Simulation summary

Calculations on Y2C3N6 [C2/m] (+1.2% biaxial strain in the (001) plane) with DFT (r2SCAN) yield a mean electron mass of 0.79 m_e.
Calculations on an ultrathin sheet of ordered W0.5Mo0.5S1.5Se0.5 (uniaxially strained in-plane by -2%, normal to a shortest lattice vector) with DFT (PBEsol) yield a hole mass (harmonic mean over directions) of 0.522 m_e, an energy relative to the unstrained cell of 5.086 meV/atom and a uniaxial stress, positive in tension of -2.851 N/m.